{"compound": "bare Mo(110) versus 4H-SiC(0001), with one H on each top Si atom", "system": "initial uptake of MoO2Cl2 after the inhibitor (dimethylamino)trimethylsilane (100 Pa; a layer with a one-molecule gap in each cell wherever it stays), precursor partial pressure 10 Pa", "method": "transition-state theory on optB88-vdW//r²SCAN+rVV10 (no better than guessing on published processes)", "remark": "r2SCAN+rVV10 missed its lab check on sticking probabilities; first steps on ideal surfaces, not a film's selectivity; this approach missed its lab check on selectivity; uptake on Mo(110) may be too high", "log10 of the uptake rate on Mo(110) over that on H-terminated SiC (250 °C)": 12.9}